{"formula": "tetragonal (P42/nmc) Hf0.5Zr0.5O2 with Al on 6.25% of the cation sites, Ti on 3.12% of the cation sites and compensating vacancies on 1.56% of the O sites", "case": "stress-free, one quasi-random Zr15Hf14Al2TiO63 cell", "xc": "r²SCAN+rVV10", "remark": "the tetragonal cell is distorted, and is tetragonal only on average", "mean Z* of Al [e]": 3.12, "mean Z* of Hf [e]": 5.22, "mean Z* of Zr [e]": 5.31, "mean Z* of Ti [e]": 5.27, "mean Z* of O [e]": -2.61}
{"formula": "polar o-ZrO2 co-doped on the cation sublattice with Al (3.12%) and V (3.12%)", "case": "zero pressure, one Zr30AlVO64 SQS", "xc": "r²SCAN+rVV10", "mean Z* of Al [e]": 3.53, "mean Z* of Zr [e]": 5.38, "mean Z* of V [e]": 5.71, "mean Z* of O [e]": -2.67}
{"formula": "monoclinic P21/c Hf0.25Zr0.75O2 with 6.25% cation-site Al doping and 1.56% of O sites vacant for charge compensation", "case": "zero pressure, one Zr23Hf7Al2O63 SQS", "xc": "r²SCAN+rVV10", "mean Z* of Al [e]": 3.34, "mean Z* of Zr [e]": 5.21, "mean Z* of Hf [e]": 5.17, "mean Z* of O [e]": -2.58}
{"formula": "wurtzite-type AlN with indium substituted on 8.33% and gadolinium on 8.33% of the cation sites", "case": "zero pressure, one Al40In4Gd4N48 SQS", "xc": "r²SCAN+rVV10", "mean Born effective charge of aluminum at right angles to the c axis [e]": 2.58, "mean c-axis Born effective charge of Al [e]": 2.70, "mean Born effective charge of indium at right angles to the c axis [e]": 2.69, "mean c-axis Born effective charge of In [e]": 2.92, "mean Born effective charge of gadolinium at right angles to the c axis [e]": 3.16, "mean c-axis Born effective charge of Gd [e]": 3.36}
{"formula": "Hf0.5Zr0.5O2 in the tetragonal P42/nmc structure with Al replacing 6.25% of the cations and Cl replacing 3.12% of the anions", "case": "zero pressure, one Hf15Zr15Al2O62Cl2 SQS", "xc": "r²SCAN+rVV10", "remark": "the tetragonal cell is distorted, and is tetragonal only on average; the cell is held, and may deform if free", "mean Z* of Al [e]": 3.06, "mean Z* of Hf [e]": 5.24, "mean Z* of Zr [e]": 5.36, "mean Z* of O [e]": -2.62, "mean Z* of Cl [e]": -1.18}